Computed values

compound	symmetry	case	theory	remark	result
titanium disilicide (TiSi₂)	Fddd, #70	native silicon interstitial, Si-Si split interstitial on the Si site, lowest-energy configuration found, axes chosen with a shortest and c longest	RPBE + dilute-defect thermodynamics	not checked against measurements	E_f^eff (300 °C, stoichiometric) 2.32 eV; Arrhenius formation energy at 300 °C in Si-rich material (0.2 at.% excess Si) 1.38 eV; Arrhenius formation energy at 300 °C in Ti-rich material (0.2 at.% excess Ti) 3.09 eV
hafnium monosilicide (HfSi)	Pnma, #62	native hafnium interstitial, Hf–Hf dumbbell centered on the Hf lattice site, lowest-energy dumbbell identified	r2SCAN + dilute-defect thermodynamics	not checked against measurements	E_f^eff (300 °C, stoichiometric) 9.44 eV; Arrhenius formation energy at 300 °C in Hf-rich material (0.2 at.% excess Hf) 7.18 eV; Arrhenius formation energy at 300 °C in Si-rich material (0.2 at.% excess Si) 11.16 eV
pentatitanium trisilicide (Ti₅Si₃)	P6₃/mcm, #193	silicon on the titanium site, Wyckoff multiplicity 4, site symmetry 3.2	r2SCAN + dilute-defect thermodynamics	not checked against measurements; uses lower magnetic states in which it wasn't relaxed	E_f^eff (300 °C, stoichiometric) 3.57 eV; Arrhenius formation energy at 300 °C in Si-rich material (0.2 at.% excess Si) 1.00 eV; Arrhenius formation energy at 300 °C in Ti-rich material (0.2 at.% excess Ti) 5.17 eV
TiSi	Pnma	Si vacancy	RPBE + dilute-defect thermodynamics	the same calculation in r2SCAN missed its lab check on diffusion in compounds	E_f^eff (300 °C, stoichiometric) 2.09 eV; Arrhenius formation energy at 300 °C in Si-rich material (0.2 at.% excess Si) 3.72 eV; Arrhenius formation energy at 300 °C in Ti-rich material (0.2 at.% excess Ti) 0.51 eV
PtAl	P2₁3, #198	platinum on the aluminum site	r2SCAN + dilute-defect thermodynamics	not checked against measurements	E_f^eff (300 °C, stoichiometric) 1.55 eV; Arrhenius formation energy at 300 °C in Al-rich material (0.2 at.% excess Al) 3.98 eV; Arrhenius formation energy at 300 °C in Pt-rich material (0.2 at.% excess Pt) 0.00 eV
palladium silicide (Pd₂Si)	P6̄2m, #189	palladium on the silicon site, Wyckoff site of multiplicity 2 (-6..), energetically most favorable such form identified	PBEsol + dilute-defect thermodynamics	not checked against measurements; the crystal distorts easily, so it may depend on the cell	E_f^eff (300 °C, stoichiometric) 1.77 eV; Arrhenius formation energy at 300 °C in Pd-rich material (0.2 at.% excess Pd) 0.01 eV; Arrhenius formation energy at 300 °C in Si-rich material (0.2 at.% excess Si) 2.98 eV
Ni₂Al₃	P3̄m1, #164	aluminum on the nickel site	PBEsol + dilute-defect thermodynamics	not checked against measurements	E_f^eff (300 °C, stoichiometric) 0.52 eV; Arrhenius formation energy at 300 °C in Al-rich material (0.2 at.% excess Al) -0.01 eV; Arrhenius formation energy at 300 °C in Ni-rich material (0.2 at.% excess Ni) 1.40 eV
Pt₂Al₃	P3̄m1, #164	platinum on the aluminum site, Wyckoff multiplicity 1, site symmetry -3m.	r2SCAN + dilute-defect thermodynamics	not checked against measurements	E_f^eff (300 °C, stoichiometric) 2.92 eV; Arrhenius formation energy at 300 °C in Al-rich material (0.2 at.% excess Al) 4.77 eV; Arrhenius formation energy at 300 °C in Pt-rich material (0.2 at.% excess Pt) 0.45 eV
LaSi2	I41/amd	interstitial La, in an open site, not as a dumbbell, lowest such form found	PBEsol + dilute-defect thermodynamics	not checked against measurements	E_f^eff (300 °C, stoichiometric) 7.52 eV; Arrhenius formation energy at 300 °C in La-rich material (0.2 at.% excess La) 5.46 eV; Arrhenius formation energy at 300 °C in Si-rich material (0.2 at.% excess Si) 8.29 eV
Al₈Mo₃	C2/m, #12	aluminum on the molybdenum site, site multiplicity 4, site symmetry m, β = 101°	r2SCAN + dilute-defect thermodynamics	not checked against measurements; uses lower magnetic states in which it wasn't relaxed	E_f^eff (300 °C, stoichiometric) 2.14 eV; Arrhenius formation energy at 300 °C in Al-rich material (0.2 at.% excess Al) 0.00 eV; Arrhenius formation energy at 300 °C in Mo-rich material (0.2 at.% excess Mo) 4.03 eV
tantalum disilicide (TaSi₂)	P6₂22, #180	vacancy on the tantalum sublattice	PBEsol + dilute-defect thermodynamics	the same calculation in r2SCAN missed its lab check on diffusion in compounds	E_f^eff (300 °C, stoichiometric) 2.10 eV; Arrhenius formation energy at 300 °C in Si-rich material (0.2 at.% excess Si) -0.02 eV; Arrhenius formation energy at 300 °C in Ta-rich material (0.2 at.% excess Ta) 4.23 eV
HfAl	Cmcm, #63	native aluminum interstitial, most stable open-site configuration found, dumbbells excluded	PBEsol + dilute-defect thermodynamics	not checked against measurements	E_f^eff (300 °C, stoichiometric) 3.09 eV; Arrhenius formation energy at 300 °C in Al-rich material (0.2 at.% excess Al) 2.51 eV; Arrhenius formation energy at 300 °C in Hf-rich material (0.2 at.% excess Hf) 3.68 eV
NiAl	Pm-3m	interstitial Ni, Ni-Ni dumbbell on Ni's site, oriented about ⟨101⟩	r2SCAN + dilute-defect thermodynamics	not checked against measurements	E_f^eff (300 °C, stoichiometric) 4.05 eV; Arrhenius formation energy at 300 °C in Al-rich material (0.2 at.% excess Al) 4.73 eV; Arrhenius formation energy at 300 °C in Ni-rich material (0.2 at.% excess Ni) 3.70 eV
dihafnium silicide (Hf₂Si)	I4/mcm, #140	native hafnium interstitial, most stable open-site configuration found, dumbbells excluded	PBEsol + dilute-defect thermodynamics	not checked against measurements	E_f^eff (300 °C, stoichiometric) 7.00 eV; Arrhenius formation energy at 300 °C in Hf-rich material (0.2 at.% excess Hf) 5.86 eV; Arrhenius formation energy at 300 °C in Si-rich material (0.2 at.% excess Si) 7.86 eV
Al₂La	Fd3̄m, #227	aluminum on the lanthanum site	r2SCAN + dilute-defect thermodynamics	not checked against measurements	E_f^eff (300 °C, stoichiometric) 1.73 eV; Arrhenius formation energy at 300 °C in Al-rich material (0.2 at.% excess Al) 0.00 eV; Arrhenius formation energy at 300 °C in La-rich material (0.2 at.% excess La) 3.82 eV
nickel monosilicide (NiSi)	Pnma, #62	vacancy on the silicon sublattice	r2SCAN + dilute-defect thermodynamics	this method missed its lab check on diffusion in compounds	E_f^eff (300 °C, stoichiometric) 1.39 eV; Arrhenius formation energy at 300 °C in Ni-rich material (0.2 at.% excess Ni) 0.51 eV; Arrhenius formation energy at 300 °C in Si-rich material (0.2 at.% excess Si) 2.63 eV
tantalum trialuminide (Al₃Ta)	I4/mmm, #139	vacancy on the aluminum sublattice, site with mult. 2, site symm. 4/mmm, Al3Ti-type (D0_22) structure	r2SCAN + dilute-defect thermodynamics	this method missed its lab check on diffusion in compounds	E_f^eff (300 °C, stoichiometric) 1.68 eV; Arrhenius formation energy at 300 °C in Al-rich material (0.2 at.% excess Al) 2.15 eV; Arrhenius formation energy at 300 °C in Ta-rich material (0.2 at.% excess Ta) 1.33 eV
Al3Y	P63/mmc	Y on Al's site	RPBE + dilute-defect thermodynamics	not checked against measurements	E_f^eff (300 °C, stoichiometric) 2.59 eV; Arrhenius formation energy at 300 °C in Al-rich material (0.2 at.% excess Al) 4.03 eV; Arrhenius formation energy at 300 °C in Y-rich material (0.2 at.% excess Y) 0.00 eV
Al3Lu	Pm-3m	interstitial Al, in an open site, not as a dumbbell, lowest such form found	r2SCAN + dilute-defect thermodynamics	not checked against measurements	E_f^eff (300 °C, stoichiometric) 2.02 eV; Arrhenius formation energy at 300 °C in Al-rich material (0.2 at.% excess Al) 1.58 eV; Arrhenius formation energy at 300 °C in Lu-rich material (0.2 at.% excess Lu) 2.58 eV
trimolybdenum silicide (Mo₃Si)	Pm3̄n, #223	Si_Mo antisite paired with an Mo interstitial, energetically most favorable configuration among those sampled	r2SCAN + dilute-defect thermodynamics	not checked against measurements	E_f^eff (300 °C, stoichiometric) 6.46 eV; Arrhenius formation energy at 300 °C in Mo-rich material (0.2 at.% excess Mo) 7.90 eV; Arrhenius formation energy at 300 °C in Si-rich material (0.2 at.% excess Si) 5.02 eV
Rh₂Si	Pnma, #62	vacancy on the silicon sublattice	RPBE + dilute-defect thermodynamics	the same calculation in r2SCAN missed its lab check on diffusion in compounds	E_f^eff (300 °C, stoichiometric) 1.35 eV; Arrhenius formation energy at 300 °C in Rh-rich material (0.2 at.% excess Rh) 0.46 eV; Arrhenius formation energy at 300 °C in Si-rich material (0.2 at.% excess Si) 3.04 eV
Ni5Al3	Cmmm	Al on Ni's site, site of multiplicity 4 and symmetry 2mm, with the a axis shorter than b	r2SCAN + dilute-defect thermodynamics	not checked against measurements	E_f^eff (300 °C, stoichiometric) 1.56 eV; Arrhenius formation energy at 300 °C in Al-rich material (0.2 at.% excess Al) 1.13 eV; Arrhenius formation energy at 300 °C in Ni-rich material (0.2 at.% excess Ni) 1.99 eV
ZrSi2	Cmcm	Si on Zr's site	PBEsol + dilute-defect thermodynamics	not checked against measurements	E_f^eff (300 °C, stoichiometric) 1.79 eV; Arrhenius formation energy at 300 °C in Si-rich material (0.2 at.% excess Si) -0.02 eV; Arrhenius formation energy at 300 °C in Zr-rich material (0.2 at.% excess Zr) 5.56 eV
ScAl	Pm3̄m, #221	Sc_Al antisite paired with an Al interstitial, energetically most favorable configuration among those sampled	RPBE + dilute-defect thermodynamics	not checked against measurements	E_f^eff (300 °C, stoichiometric) 3.41 eV; Arrhenius formation energy at 300 °C in Al-rich material (0.2 at.% excess Al) 3.93 eV; Arrhenius formation energy at 300 °C in Sc-rich material (0.2 at.% excess Sc) 3.06 eV